Simulation summary

TaC (space group Fm-3m), Cu on C's site
functional: optB86b-vdW on r2SCAN geometries
remark: not checked against measurements
solution energy (against bulk Cu and diamond): 3.17 eV